First-principles data

| Crystal | Symmetry | System | Functional | Remark | Electron affinity (EA) [eV] |
|---|---|---|---|---|---|
| YHBrI | P-3m1, No. 164 | sheet, 3 ML | HISS+SOC | doubtful | 2.38 |